[PET-OMat-S (machine-learned potential)] Co₂AgCu (P2/m), under biaxial strain of +2.25% in the (001) plane: strain energy per atom = 12.20 meV per atom, mean in-plane stress (negative in compression) = 6.303 GPa
[SevenNet-l3i5 (machine-learned potential)] Bi₂FeAlO₆ (R3̄), under biaxial strain of -2% in the (0001) plane: strain energy per atom = 3.812 meV per atom, mean in-plane stress (negative in compression) = -2.568 GPa
[MACE-MPA-0 (machine-learned potential)] RbScCuN₂ (P4̄m2), shear strain of +5.4% between the [100] and [001] directions: strain energy per atom = 0.968 meV per atom, shearing stress (τ) = 0.265 GPa
[MACE-MPA-0 (machine-learned potential)] Pt₆AgIn (P4/mmm), biaxially strained by +2% in the (110) plane, cell otherwise fixed: strain energy per atom = 15.32 meV per atom, mean in-plane stress (negative in compression) = 7.177 GPa